First-principles data

dissociation of adsorbed H₂ into 2 adsorbed H atoms on Rh(111) at a Cl precoverage of 7.0 nm⁻² (lateral cell area: 1.01 nm²) was studied in optB88-vdW//rev-vdW-DF2 (remark: the same calculation in rev-vdW-DF2 missed its lab check on clean surfaces' barriers; it binds differently on the clean surface), where its change in apparent activation energy relative to the clean surface, both measured from the gas phase equals 0.61 eV.
Within optB88-vdW//rev-vdW-DF2, HI_ads → H_ads + I_ads on I-precovered Ru(0001), with 5.9 × 10^14 I atoms/cm² already on the surface (lateral cell area: 1.02 nm²) (remark: the same calculation in rev-vdW-DF2 missed its lab check on clean surfaces' barriers; the clean surface's value is doubtful; the saddle is mainly another motion than the bond's breaking) is found to have a change in apparent activation energy relative to the clean surface, both measured from the gas phase of 0.23 eV.
Within optB88-vdW//rev-vdW-DF2, Mo(C₆H₆)(CO)₃* dissociation into Mo(C₆H₆)(CO)₂* and CO* on O-precovered Mo(110) (11.4 O/nm²) (lateral cell area: 1.75 nm²) (remark: the same calculation in rev-vdW-DF2 missed its lab check on clean surfaces' barriers; the layer has a lower arrangement that the search missed; the layer rearranges into a higher form than its reference, and a lower one may exist; the clean surface's cell may differ in width) is found to have a change in apparent activation energy relative to the clean surface, both measured from the gas phase of 3.21 eV.